formula; symmetry; theory; remark; formation enthalpy [eV/atom]
cadmium arsenide CdAs; P63/mmc, #194; optB86b-vdW; doubtful: it includes the strain energy of another functional's geometry; 0.17